* HfSr<sub>2</sub>S<sub>4</sub> (Pbam, #55): TASK computed smallest direct gap 2.633 eV
* PbGaIO<sub>6</sub> (P312, #149), -0.5% (0001) biaxial strain: GW (G0W0@HSE06) computed smallest direct gap 4.912 eV
* MgTe (Fm-3m), +1.5% biaxial strain in the (001) plane, other dimensions held: r2SCANh computed smallest direct gap 3.163 eV; vs measured: unstrained MgTe (zincblende, F-43m): band gap 3.4 eV (direct, low temperature)
* KNaMg2Bi2 (P4mm): B3LYP computed smallest direct gap 1.087 eV
* TiPtSi (F-43m), -0.5% biaxial strain in the (001) plane: HLE17 computed smallest direct gap 1.448 eV
* NO<sub>2</sub> (Im-3, #204), P = 3 GPa: DD-RSH-CAM computed smallest direct gap 7.359 eV
* P<sub>2</sub>OS<sub>2</sub> (Cmc2<sub>1</sub>, #36), lattice parameters set to As<sub>2</sub>OS<sub>2</sub> values: HSE06+D3(BJ) computed smallest direct gap 1.362 eV
* Ga3AlSbAs3 (Pmm2): evGW@r2SCAN computed smallest direct gap 1.408 eV
* ZrHfS<sub>2</sub>Te<sub>2</sub> (Cm, #8), +2% biaxial strain parallel to (100), zero out-of-plane strain: HISS computed smallest direct gap 1.227 eV
* PbAlO<sub>3</sub> (P-31m, #162), -0.5% axial strain in the [11-20] direction: HSE computed smallest direct gap 1.461 eV, energy relative to the unstrained cell 0.209 meV/atom, uniaxial stress, positive in tension -0.911 GPa
* BeCu2I4 (I-42m): GGA-PBEsol computed smallest direct gap 2.280 eV
* 2H-Ge, +4.5% [0001]/[11-20] shear strain: B1WC (remark: doubtful: the run may have ended in a false, metastable or unconverged electronic or spin state) computed smallest direct gap 0.167 eV
* Na2ZnSnSTe3 (No. 8), lattice parameters set to Ag2ZnSnSTe3 values: AM05 computed smallest direct gap 0.448 eV
* Sn<sub>3</sub>HfSSe<sub>7</sub> (P3m1, #156), -1.2% (0001) biaxial strain: HSE06+D3(BJ) computed smallest direct gap 1.536 eV, energy relative to the unstrained cell 3.293 meV/atom, mean in-plane stress, positive in tension -1.865 GPa
* tetragonal TiPbO<sub>3</sub>, -0.75% axial strain in the [110] direction: LDA computed smallest direct gap 2.624 eV
* Sn2STe (Cm): TASK (remark: doubtful: the gap is so narrow that the bands may be crossed or inverted) computed smallest direct gap 0.141 eV